Calculated properties

Compound  Symmetry  Case  Theory  Largest phase-matched effective d at 10600 nm [pm/V]  Phase-matched d²/n³ at 10600 nm [pm²/V²]  Powder's d at 10600 nm [pm/V]  Largest d for like polarisations at 10600 nm [pm/V]
K2TeS2  Cmc2_1, no. 36  wavelength: 10600  at 10600 nm, r2SCAN carried to HSE06's gap by Miller's rule  113.92  950.35  129.86  214.4